Calculated properties

r2SCAN+rVV10, averaged at 300 K predicts that CdAs2O6 (P-31m) has an avg. mh* of 1.68 mₑ.
r2SCAN+rVV10, averaged at 300 K predicts that BaGeSi3O9 (P-6c2) has an avg. mh* of 2.86 mₑ.